r2SCAN gives Dy5Ir4Si10 (P4/mbm) a density ρ of 9.17 g/cm^3.
r2SCAN+rVV10 gives Y5AlTe4 (I4/m) a mean Y Bader volume of 17.6 Å³, a mean Al Bader volume of 37.9 Å³ and a mean Te Bader volume of 40.6 Å³.
r2SCAN+rVV10 gives Sr2Bi (I4/mmm) a Bi 6s orbital occupancy per atom of 1.8, a centre of gravity of the occupied Bi 6s states with respect to the Fermi energy of -10.82 eV, a Bi 6p orbital occupancy per atom of 4.9 and a centre of gravity of the occupied Bi 6p states with respect to the Fermi energy of -2.29 eV.
HSE06 gives C<sub>20</sub>H<sub>16</sub>O<sub>2</sub> (P-1) a calculated band gap of 2.93 eV.